Calculated properties

We ran r2SCAN on NiNb4C2S4 in P2/m and found that its 44 component of the elastic stiffness tensor in Voigt notation is 76.1 GPa, its 55 component of the elastic stiffness tensor in Voigt notation is 73.9 GPa, its 66 component of the elastic stiffness tensor in Voigt notation is 104 GPa, its 15 component of the elastic stiffness tensor in Voigt notation is 10.9 GPa, its 25 component of the elastic stiffness tensor in Voigt notation is -11.8 GPa and its 35 component of the elastic stiffness tensor in Voigt notation is -6.5 GPa.
We ran r2SCAN+rVV10 on La4SiSe2S in #10 and found that its principal component of the electric field gradient at the silicon site is 0.23 ×10²¹ V/m², its asymmetry parameter of the electric field gradient at Si is 0.25, its principal component of the electric field gradient at the sulfur site is -1.03 ×10²¹ V/m², its asymmetry parameter of the electric field gradient at S is 0.28, its unsigned quadrupole coupling constant (QCC) of S is 1.72 MHz and its highest NQR transition frequency for S is 0.872 MHz.
We ran r2SCAN on Pd2AgAu5 in #55 and found that its density of states at the Fermi level with spin-orbit coupling is 0.32 per eV per atom.
We ran r2SCAN+U on Ni3(SeO3)3·H2O in #2 and found that its electron density-of-states effective mass is 13 mₑ, its 300 K effective density of conduction-band states N_C is 1.2e+21 per cm³, its separation between the lowest conduction band and the next one of the same spin is 0.00 eV, its effective hole mass is 25 mₑ, its effective hole mass for density of states calculations is 11 mₑ and its valence-band effective DOS at room temperature is 9.3e+20 per cm³.
When SrPdAgIn in #160 is calculated with r2SCAN (remark: metallic, and in good metals electrons carry most of the heat), the Pugh's ductility index (B/G) is 2.27, the longitudinal speed of sound is 3.37 km/s, the shear sound velocity is 1.77 km/s, the average sound velocity is 1.98 km/s, the T_D is 201 K and the minimum lattice contribution to the thermal conductivity is 0.45 W m⁻¹ K⁻¹.
When ScNb2Rh9 in P4/mmm is calculated with r2SCAN (remark: metallic, and in good metals electrons carry most of the heat), the Pugh's ductility index (B/G) is 1.79, the longitudinal speed of sound is 6.23 km/s, the shear sound velocity is 3.53 km/s, the average sound velocity is 3.92 km/s, the T_D is 478 K and the minimum lattice contribution to the thermal conductivity is 1.2 W m⁻¹ K⁻¹.
We ran r2SCAN on rock-salt ZrC in Fm-3m and found that its shear elastic modulus is 172 GPa, its modulus of elasticity is 413 GPa, its Poisson ratio is 0.20, its calculated density is 6.56 g/cc, its bulk modulus −V(∂P/∂V) is 231 GPa and its A_U is 0.01. Experimentally, it has a shear modulus of 164.5 GPa, a Young's modulus of 390 GPa (cubic, 300 to 700 K), a Poisson's ratio of 0.19 (cubic), a density of 6.63 g/cm³ (NaCl type, theoretical density) and a bulk modulus of 226 GPa (initial value from lattice parameter compression, shock-based marker pressure scale, high-pressure X-ray diffraction).
We ran r2SCAN on CaLa2SiN in #123 and found that its cell volume per atom is 24.1 Å³/atom.
When Na4SrGe2Se6 in #5 is calculated with r2SCAN+rVV10, the calculated band gap is 2.55 eV.
We ran r2SCAN+U+rVV10 shifted to the HSE06 gap on Fe2(TeO3)Cl2 in #11 and found that its energy at which direct absorption first reaches 1 per micrometre is 3.67 eV, its calculated onset energy in excess of the band gap E_g is 0.42 eV, its energy at which direct absorption first reaches 10 per micrometre is 4.52 eV, its linear absorption coefficient (direct transitions, 589 nm) is 0.00 per μm and its ideal solar cell efficiency for a 0.5 μm thick absorber with direct absorption only is 0.9 %.
We ran r2SCAN on BaNb2Xe5F22 in #69 and found that its m_e*[001] is 1.4 mₑ, its electron effective mass along b is 1.4 mₑ and its electron effective mass along [100] is 2.5 mₑ.
We ran r2SCAN on EuZrAs2 in #166 and found that its ε_2 at 0.5 eV excluding the intraband (Drude) term is 43, its ε_2 at 0.75 eV excluding the intraband (Drude) term is 25, its ε_2 at 1 eV excluding the intraband (Drude) term is 14, its ε_2 at 1.25 eV excluding the intraband (Drude) term is 13, its ε_2 at 1.5 eV excluding the intraband (Drude) term is 13 and its ε_2 at 2 eV excluding the intraband (Drude) term is 13.
We ran r2SCAN on Ag2CuAl in #99 and found that its ε_2 at 3 eV excluding the intraband (Drude) term is 7.4 and its ε_2 at 5 eV excluding the intraband (Drude) term is 3.8.
We ran r2SCAN on Rb4IrO4 in #12 and found that its Θ_CW is -13 K.
When NaIn2NpBr6 in #146 is calculated with r2SCAN+U, the cell volume per atom is 36.4 Å³/atom.
We ran r2SCAN+U on SrSnVO5 in #15 and found that its net magnetic moment μ is 0.00 μB/atom.
We ran r2SCAN on Y2MgPd in #123 and found that its R(450 nm) is 46 %, its R(550 nm) is 52 %, its R(633 nm) is 49 % and its R(650 nm) is 50 %.
When TeSeF in #2 is calculated with r2SCAN+rVV10, the principal component of the electric field gradient at the tellurium site is -47.2 ×10²¹ V/m², the asymmetry parameter of the electric field gradient at Te is 0.92, the principal component of the electric field gradient at the selenium site is 30.5 ×10²¹ V/m², the asymmetry parameter of the electric field gradient at Se is 0.79, the principal component of the electric field gradient at the fluorine site is 9.36 ×10²¹ V/m² and the asymmetry parameter of the electric field gradient at F is 0.49.
We ran r2SCAN on Ca3PdPt in #14 and found that its calculated band gap is 0.00 eV.
We ran r2SCAN+rVV10 on BaAg2GeSeS3 in P1 and found that its 45 component of the elastic stiffness tensor in Voigt notation is 0.9 GPa, its 46 component of the elastic stiffness tensor in Voigt notation is 1.8 GPa and its 56 component of the elastic stiffness tensor in Voigt notation is -4.2 GPa.
When Sc2TaAg in #123 is calculated with r2SCAN, the unsigned quadrupole coupling constant (QCC) of Ta is 606 MHz, the highest NQR transition frequency for Ta is 130 MHz, the principal component of the electric field gradient at the silver site is -1.54 ×10²¹ V/m² and the asymmetry parameter of the electric field gradient at Ag is 0.00.
When Ba3Te2Se in #71 is calculated with r2SCAN+rVV10, the bandgap pressure coefficient α_P is -56.0 meV/GPa, the calculated volume deformation potential of the band gap a_V is 1.94 eV, the calculated a_V (lowest direct gap) is 2.13 eV and the bulk modulus −V(∂P/∂V) is 34.6 GPa.
When Sr2Ti2SbAsOF2 in #107 is calculated with HSE06, the calculated band gap is 0.33 eV.
We ran r2SCAN on Y3Mg3Pt2Al in #189 and found that its R(450 nm) is 56 %, its R(550 nm) is 62 %, its R(633 nm) is 61 % and its R(650 nm) is 61 %.